Calculations on NaLaPb<sub>2</sub>O<sub>6</sub> in No. 123 with SCAN yield a density of states within about 0.2 eV of the Fermi level of 0.186 states/eV per atom.
With AM05, we obtain for Ni<sub>9</sub>InSn<sub>2</sub> in No. 187 a volume of 13.4 Å³ per atom.
Calculations on RhCo<sub>3</sub>Ni<sub>2</sub> in No. 38 with GGA-PBEsol yield a formation energy of 0.03 eV per atom.
Calculations on Pt<sub>2</sub>Nb<sub>2</sub>MoWS<sub>12</sub> in No. 5 with rev-vdW-DF2 yield a density of states within about 0.4 eV of the Fermi level of 0.501 states/eV per atom.
Calculations on KScS<sub>2</sub> in No. 194 with SevenNet-l3i5 (machine-learned potential) yield a shear modulus (Hill average) of 29.33 GPa, a Young's modulus (Hill average) of 74.15 GPa, an elastic constant C11 of 92.69 GPa, an elastic constant C12 of 32.85 GPa, an elastic constant C13 of 30.49 GPa and an elastic constant C33 of 98.08 GPa.
Calculations on In<sub>4</sub>GaAlAs<sub>6</sub> in No. 8 with PET-MAD-S 1.6+D3(BJ) (machine-learned potential) (remark: without LO-TO splitting) yield a highest zone-center phonon frequency of 343 cm⁻¹.
With r2SCAN+rVV10, we obtain for YCuZnAl<sub>2</sub> in No. 107 a density of states within about 0.2 eV of the Fermi level of 0.347 states/eV per atom.
With N12, we obtain for Nb5W4Cr in P4/mmm a formation energy of -0.01 eV per atom.